DFT results

According to MS0, In3S4 [C2/m, No. 12] has a density of states within about 0.2 eV of the Fermi level of 0.161 states/eV per atom. According to r²SCAN, TiTaRuCo3 [R3m, No. 160] has a density of states within about 0.2 eV of the Fermi level of 1.316 states/eV per atom.